Computed values

[hybrid DFT (HSE06)] CaNiSi (calcium nickel silicide) (space group P4/nmm): calculated band gap = 0.0 eV
[hybrid DFT (HSE06)] MgHgSe2 (magnesium mercury selenide) (space group I-42d), ε_[001] = -1%, uniaxial: mean transverse strain = 0.415 %
[hybrid DFT (HSE06)] GeAs2Te4 (space group R-3m), +2.4% equibiaxial strain in (0001): calculated band gap = 0.3 eV
[DFT-PBEsol] NbVS5 (niobium vanadium sulfide) (space group Pnma): formation energy = -0.5 eV per atom
[DFT (LDA)] CdPt5P (cadmium platinum phosphide) (space group P4/mmm): calculated band gap = 0.0 eV
[DFT (r2SCAN)] SrW2O6 (space group C2/m), -1.5% biaxial strain in the (001) plane (remark: without LO-TO splitting): highest zone-center phonon = 785 cm⁻¹
[DFT (LDA)] CsCuS (cesium copper sulfide) (space group P63/mmc) (remark: doubtful: it includes the strain energy of another functional's geometry): formation energy = -0.8 eV per atom
[DFT (LDA)] NaBrF2 (space group P63/mmc): electron effective mass = 0.75 electron masses
[DFT (LDA)] Hf2GeN4 (space group I-42d), ε_[001] = -1.2%, uniaxial: energy relative to the unstrained cell = 1.573 meV/atom, uniaxial stress, positive in tension = -3.314 GPa
[DFT (r2SCAN)] La2AsTe (space group R-3m), -1% biaxial strain in the (11-20) plane: lattice constant c = 22.17 Å, density = 6.319 g/cm³, mean distance to the nearest neighbour = 3.089 Å, shortest distance from As to its first shell of neighbours = 3.032 Å, longest distance from As to its first shell of neighbours = 3.059 Å, strain normal to the (11-20) plane = 0.772 %
[DFT (r2SCAN)] RuO2 (ruthenium oxide) (space group P42/mnm): formation energy = -1.2 eV per atom; vs lab value: formation enthalpy -305 kJ/mol
[PBEsol on HSE06 bands+SOC] InGaN2 (indium gallium nitride) (space group R-3m), +0.8% equibiaxial strain in (10-10): electron mobility at 300 K (mean over directions) = 529.6 cm²/(V s), electron mobility at 300 K (in the strained plane, on average) = 507.0 cm²/(V s), electron mobility at 300 K (normal to the strained plane) = 574.8 cm²/(V s)
[hybrid DFT (HSE06)] CdHfO3 (space group R-3), +2.4% biaxial strain in the (10-10) plane, other dimensions held: calculated smallest direct gap = 4.357 eV, energy relative to the unstrained cell = 14.69 meV/atom, mean in-plane stress, positive in tension = 7.026 GPa
[DFT (r2SCAN)] HfTiSn2C4 (hafnium titanium tin carbide) (space group P3m1), -2% equibiaxial strain in (11-20): lowest optical phonon at the zone centre (negative if imaginary) = 60.90 cm⁻¹, mean electronic relative permittivity = 10.77, long-wavelength refractive index (mean over directions) = 3.281
[DFT-PBEsol] Sr4Te3 (strontium telluride) (space group R-3m): lowest optical phonon at the zone centre (negative if imaginary) = 38.36 cm⁻¹
[hybrid DFT (HSE06)] Al2In2N3P (space group Cm): volume = 15 Å³ per atom